Computed values

* Pd2Pt7CuSb2 (Cmmm): r2SCAN mean ε2 over 800–2500 nm (interband only, no Drude term) 65
* Sc2Pd3Cu (P-3m1): r2SCAN mean ε2 over 800–2500 nm (interband only, no Drude term) 26
* Al2 Ba1 Ga1 Zn1 (I4mm, no. 107): r2SCAN mean ε2 over 800–2500 nm (interband only, no Drude term) 24
* Cu1 Pd4 Sn1 (C2/m, no. 12): r2SCAN mean ε2 over 800–2500 nm (interband only, no Drude term) 27
* Ga1 Rh2 Sc2 (Immm, no. 71): r2SCAN mean ε2 over 800–2500 nm (interband only, no Drude term) 29
* Ga2 Ge2 Sr1 (P-3m1, no. 164): r2SCAN mean ε2 over 800–2500 nm (interband only, no Drude term) 5.7
* B4 Ba1 Pt6 (P-3m1, no. 164): r2SCAN mean ε2 over 800–2500 nm (interband only, no Drude term) 9.7
* LaTaSn (P4/nmm): r2SCAN mean ε2 over 800–2500 nm (interband only, no Drude term) 17